1. reaction Ni(tmeda)* → Ni* + tmeda* on Al-terminated Ni2Al3(10-11), tmeda: tetramethylethylenediamine: harmonic transition-state theory on RPBE//rev-vdW-DF2 (remark: the surface itself rearranges) log10 of the forward rate constant in s⁻¹ at 200 °C -2.7, log10 of the forward rate constant in s⁻¹ at 300 °C -0.1, log10 of the forward rate constant in s⁻¹ at 400 °C 1.8, common logarithm of the rate constant of the back reaction in s⁻¹ per site, at 300 °C and unit coverages 3.6
2. the reaction Ru(CH3)Cp(CO)2* → Ru(CH3)Cp(CO)* + CO* on Ru(0001) precovered with 10.1 O per nm², 1.59 nm² cell: harmonic transition-state theory on RPBE//rev-vdW-DF2 (remark: may be too fast, as any rise to the separated fragments isn't counted; the reactant is unbound in this method, so this means little) log10 of the forward rate constant in s⁻¹ at 200 °C 11.2, log10 of the forward rate constant in s⁻¹ at 300 °C 11.6, log10 of the forward rate constant in s⁻¹ at 400 °C 11.9
3. the reaction TiCpCl3* → TiCl3* + (Cp)* on Si/Ti-terminated C54-TiSi2(131) (axes a < b < c): harmonic transition-state theory on optB88-vdW//rev-vdW-DF2 (remark: the same calculation in rev-vdW-DF2 missed its lab check on barriers; it probably has a faster way to split; DFT didn't follow the whole path) log10 of the forward rate constant in s⁻¹ at 200 °C 1.8, log10 of the forward rate constant in s⁻¹ at 300 °C 3.7, log10 of the forward rate constant in s⁻¹ at 400 °C 5.1, common logarithm of the rate constant of the back reaction in s⁻¹ per site, at 300 °C and unit coverages -10.3, log10 of the reactive sticking coefficient at 300 °C 0.0
4. the reaction CH3OH* → CH3O* + H* on Ir(111) precovered with 3.1 acac per nm², 1.61 nm² cell, acac: acetylacetonate: harmonic transition-state theory on optB88-vdW//rev-vdW-DF2 (remark: the same calculation in rev-vdW-DF2 missed its lab check on clean surfaces' barriers; the layer has a lower arrangement that the search missed; the layer rearranges into a higher form than its reference, and a lower one may exist; the search may have missed a lower arrangement of the layer) log10 of the forward rate constant in s⁻¹ at 200 °C 3.0, log10 of the forward rate constant in s⁻¹ at 300 °C 4.5, log10 of the forward rate constant in s⁻¹ at 400 °C 5.5, log10(reaction probability per collision from the gas) at 300 °C, site blocking by the layer ignored -7.1
5. the reaction Mo((CH3)3CN)2(N(CH3)2)2* → Mo((CH3)3CN)2(N(CH3)2)* + N(CH3)2* on Mo(110) precovered with 9.1 CO per nm², 1.75 nm² cell: harmonic transition-state theory on r2SCAN+rVV10//rev-vdW-DF2 (remark: the same calculation in rev-vdW-DF2 missed its lab check on clean surfaces' barriers; may be too fast, as any rise to the separated fragments isn't counted) log10 of the forward rate constant in s⁻¹ at 200 °C 12.6, log10 of the forward rate constant in s⁻¹ at 300 °C 12.6, log10 of the forward rate constant in s⁻¹ at 400 °C 12.7
6. cleavage of CH3CC* into CH2CC* and H* on Al/Cu-terminated η2-CuAl(001) (setting with b shortest and a longest): harmonic transition-state theory on optB88-vdW//rev-vdW-DF2 (remark: the same calculation in rev-vdW-DF2 missed its lab check on barriers) log10 of the forward rate constant in s⁻¹ at 200 °C -2.2, log10 of the forward rate constant in s⁻¹ at 300 °C 0.1, log10 of the forward rate constant in s⁻¹ at 400 °C 1.7, common logarithm of the rate constant of the back reaction in s⁻¹ per site, at 300 °C and unit coverages 0.8
7. cyclo[C(CO)CCHCHCH]* → cyclo[CCCHCHCH]* + CO* on the Pt(111) surface: harmonic transition-state theory on rev-vdW-DF2 (remark: this method missed its lab check on barriers) log10 of the forward rate constant in s⁻¹ at 200 °C 3.8, log10 of the forward rate constant in s⁻¹ at 300 °C 5.6, log10 of the forward rate constant in s⁻¹ at 400 °C 6.8, common logarithm of the rate constant of the back reaction in s⁻¹ per site, at 300 °C and unit coverages 4.9
8. reaction Cu(dmap)2* → Cu(CH3N(CH3)CH2C(CH3)O)(dmap)* + H* on Al-terminated θ-CuAl2(001) precovered with 16.4 H per nm², 1.83 nm² cell, dmap: 1-dimethylamino-2-propoxide: harmonic transition-state theory on optB88-vdW//rev-vdW-DF2 (remark: the same calculation in rev-vdW-DF2 missed its lab check on clean surfaces' barriers; the surface itself rearranges; a bond is so stretched that an adsorbate may be little more than its pieces; the layer rearranges into a higher form than its reference, and a lower one may exist; an adsorbed state may be short-lived; it may split as it lands; the saddle has no imaginary mode on a rigid slab; may include a further rebuilding of the surface; may be too fast, as any rise to the separated fragments isn't counted) log10 of the forward rate constant in s⁻¹ at 200 °C -6.1, log10 of the forward rate constant in s⁻¹ at 300 °C -2.8, log10 of the forward rate constant in s⁻¹ at 400 °C -0.5
9. reaction cyclo[C(CH3)N(CH3)SiN(CH3)]* → SiN(C(CH3)(NCH3))(CH3)* on Ni/Si-terminated NiSi(010) (axes b < a < c): harmonic transition-state theory on RPBE//rev-vdW-DF2 log10 of the forward rate constant in s⁻¹ at 200 °C 11.4, log10 of the forward rate constant in s⁻¹ at 300 °C 11.6, log10 of the forward rate constant in s⁻¹ at 400 °C 11.8, log₁₀ of the backward rate constant k_b (s⁻¹) at 300 °C 2.3
10. CHCHCCCHCHCCH(ads) → CHCCHCHCC(ads) + C2H2(ads) on Rh(100): harmonic transition-state theory on RPBE//rev-vdW-DF2 log10 of the forward rate constant in s⁻¹ at 200 °C 2.9, log10 of the forward rate constant in s⁻¹ at 300 °C 4.7, log10 of the forward rate constant in s⁻¹ at 400 °C 6.0, common logarithm of the rate constant of the back reaction in s⁻¹ per site, at 300 °C and unit coverages 1.1
11. COH* dissociation into OH* and C* on the Al/Ru-terminated RuAl(110) surface: harmonic transition-state theory on optB88-vdW//rev-vdW-DF2 (remark: the same calculation in rev-vdW-DF2 missed its lab check on barriers) log10 of the forward rate constant in s⁻¹ at 200 °C 4.5, log10 of the forward rate constant in s⁻¹ at 300 °C 5.9, log10 of the forward rate constant in s⁻¹ at 400 °C 6.9, common logarithm of the rate constant of the back reaction in s⁻¹ per site, at 300 °C and unit coverages 0.6
12. the reaction ZrF4* + AlH2* → AlH2F* + ZrF3* on Al-terminated D023-ZrAl3(110): harmonic transition-state theory on rev-vdW-DF2 (remark: this method missed its lab check on barriers) common logarithm of the rate constant of the forward reaction in s⁻¹ per site, at 200 °C and unit coverages 5.1, common logarithm of the rate constant of the forward reaction in s⁻¹ per site, at 300 °C and unit coverages 6.5, common logarithm of the rate constant of the forward reaction in s⁻¹ per site, at 400 °C and unit coverages 7.6, common logarithm of the rate constant of the back reaction in s⁻¹ per site, at 300 °C and unit coverages 10.5
13. surface reaction Ni(CH2CHCH2)2* → Ni(CH2CHCH2)(CH2CHCH)* + H* on nickel-terminated δ-Ni2Si(100) (axes b < a < c) precovered with 5.7 chlorine atoms/nm², in-plane cell area 1.05 nm²: harmonic transition-state theory on rev-vdW-DF2 (remark: this method missed its lab check on clean surfaces' barriers; may be too fast, as any rise to the separated fragments isn't counted) log10 of the forward rate constant in s⁻¹ at 200 °C 3.2, log10 of the forward rate constant in s⁻¹ at 300 °C 4.9, log10 of the forward rate constant in s⁻¹ at 400 °C 6.1, log10(reaction probability per collision from the gas) at 300 °C, site blocking by the layer ignored -0.2
14. SiH2Cl2* → SiHCl2* + H* on the Si-terminated CoSi2(111) surface with 0.7 iPr-DAD/nm² preadsorbed, 1.49 nm² cell, iPr-dad: 1,4-diisopropyl-1,4-diazabutadiene: harmonic transition-state theory on RPBE//rev-vdW-DF2 (remark: the saddle is mainly another motion than the bond's breaking; the reactant is unbound in this method, so this means little) log10 of the forward rate constant in s⁻¹ at 200 °C 7.4, log10 of the forward rate constant in s⁻¹ at 300 °C 8.2, log10 of the forward rate constant in s⁻¹ at 400 °C 8.7
15. reaction HCOOH* + Br* → HCOO* + HBr* on the W(110) surface: harmonic transition-state theory on rev-vdW-DF2 (remark: this method missed its lab check on barriers) common logarithm of the rate constant of the forward reaction in s⁻¹ per site, at 200 °C and unit coverages -0.6, common logarithm of the rate constant of the forward reaction in s⁻¹ per site, at 300 °C and unit coverages 1.9, common logarithm of the rate constant of the forward reaction in s⁻¹ per site, at 400 °C and unit coverages 3.7, common logarithm of the rate constant of the back reaction in s⁻¹ per site, at 300 °C and unit coverages 12.1
16. reaction Ti(CH3CH(CH3)O)* → Ti* + CH3CH(CH3)O* on Si/Ti-terminated Ti5Si3(0001): harmonic transition-state theory on r2SCAN+rVV10//rev-vdW-DF2 (remark: the same calculation in rev-vdW-DF2 missed its lab check on barriers; run without spin, with rev-vdW-DF2's change with spin added; the program warned about an electronic state) log10 of the forward rate constant in s⁻¹ at 200 °C 4.8, log10 of the forward rate constant in s⁻¹ at 300 °C 6.1, log10 of the forward rate constant in s⁻¹ at 400 °C 7.1, common logarithm of the rate constant of the back reaction in s⁻¹ per site, at 300 °C and unit coverages 2.0
17. the reaction Ni(tmeda)Cl2* → Ni(CH3N(CH3)CH2CHN(CH3)CH3)Cl2* + H* on Al/Ni-terminated NiAl(110) precovered with 21.9 Ni per nm², 1.64 nm² cell, tmeda: tetramethylethylenediamine: harmonic transition-state theory on optB88-vdW//rev-vdW-DF2 (remark: the same calculation in rev-vdW-DF2 missed its lab check on clean surfaces' barriers; the program warned about an electronic state; an adsorbed state may be short-lived; the barrier may be too low, as DFT didn't follow the whole path; may be too fast, as any rise to the separated fragments isn't counted) log10 of the forward rate constant in s⁻¹ at 200 °C 0.6, log10 of the forward rate constant in s⁻¹ at 300 °C 2.8, log10 of the forward rate constant in s⁻¹ at 400 °C 4.3
18. the reaction Co(Me-amd)2* → Co(CH3NC(CH3)NCH2)(Me-amd)* + H* on Co/Si-terminated CoSi(100) precovered with 20.5 Co per nm², 1.56 nm² cell, Me-amd: N,N'-dimethylacetamidinate: harmonic transition-state theory on optB88-vdW//rev-vdW-DF2 (remark: the same calculation in rev-vdW-DF2 missed its lab check on clean surfaces' barriers; may be too fast, as any rise to the separated fragments isn't counted) log10 of the forward rate constant in s⁻¹ at 200 °C 4.4, log10 of the forward rate constant in s⁻¹ at 300 °C 5.8, log10 of the forward rate constant in s⁻¹ at 400 °C 6.8, log10 of the reactive sticking coefficient at 300 °C 0.0
19. surface step Si(CH3)3(N(C(CH3)(NCH3))(CH3))* → Si(CH3)3* + Me-amd* on Ni(111), Me-amd: N,N'-dimethylacetamidinate: harmonic transition-state theory on RPBE//rev-vdW-DF2 (remark: the reactant is unbound in this method, so this means little) log10 of the forward rate constant in s⁻¹ at 200 °C 2.2, log10 of the forward rate constant in s⁻¹ at 300 °C 4.1, log10 of the forward rate constant in s⁻¹ at 400 °C 5.5